First-principles data

* NbMo [Cmm2]: DFT-r2SCAN average DOS within approximately ±0.4 eV of the Fermi level 0.712 states/eV per atom
* NaLiNb2O6 [R3]: DFT-PBE calculated maximum bandgap in the neighbourhood of the Fermi energy 3.074 eV, calculated energy separation between the highest filled and lowest empty states 3.074 eV
* B32 NaTl, (001)-oriented surface, slab thickness = 7.5 Å: DFT-PBE (remark: doubtful: it includes the strain energy of another functional's geometry) specific surface energy 0.4 J m-2
* B31 NiSi, (001)-oriented surface, slab thickness = 8.3 Å: DFT-PBE work function φ 4.3 eV; vs lab value: NiSi (Pnma): work function = 4.82 eV
* ordered Cs₀.₅Rb₀.₅CdBr₃ [Fm3̄m]: DFT-PBE conduction-band effective mass 0.16 m0
* BaCdPF [P4/nmm], (100) surface, 6.4 Å film: HSE06@PBE ionization potential (IP) 4.1 eV
* Mg2Zn2SnSiO8 [Imm2]: DFT-PBEsol ε_∞ (isotropic average) 4.040, isotropically averaged refractive index n(λ → ∞) 2.010
* matlockite (PbFCl), sulfur-for-chlorine substitution (S_{Cl}), sublattice concentration 1/8: DFT-PBEsol total spin moment m_s of the cell 1 μ_B, highest spin magnetic moment among all atomic sites 0.636 μ_B
* Al1 C2 Li1 O6 [R3̄], nitrogen-for-oxygen substitution (N_{O}), sublattice concentration 1/24: DFT (LDA) total spin moment m_s of the cell 1 μ_B, highest spin magnetic moment among all atomic sites 0.530 μ_B
* Y2GaVO7 [Cm], neutral Y vacancy, 33-atom cell: DFT-PBEsol total spin moment m_s of the cell 3 μ_B, highest spin magnetic moment among all atomic sites 0.530 μ_B
* Cd1 In2 Se4 [I4̄2m], (101)-oriented surface, slab thickness = 5.2 Å: HSE06@PBE E_vac − E_CBM 4.6 eV
* Ca1 Cr1 O4 [I4₁/amd], (110)-oriented surface, slab thickness = 13.0 Å: DFT-PBE (remark: doubtful) specific surface energy 0.4 J m-2
* C1 Hf2 O1 [R3̄m]: DFT-PBEsol lattice parameter along the a axis 3.223 Å, c lattice constant 15.86 Å
* InGaAlP3 [Imm2]: HSE06@PBE calculated band gap 2.1 eV
* Ga6Se3TeS2, sheet: PW91 (remark: doubtful: it includes the strain energy of another functional's geometry) mixing energy relative to isostructural Ga₂SeS and Ga₂SeTe sheets -10.29 meV/atom
* ordered LiZnAs₀.₂₅P₀.₇₅ [P4̄3m], carbon-for-arsenic substitution (C_{As}), sublattice concentration 1/4: PBE+D3(BJ) (remark: doubtful: it includes the strain energy of another functional's geometry) substitution energy E_sub 3.0 eV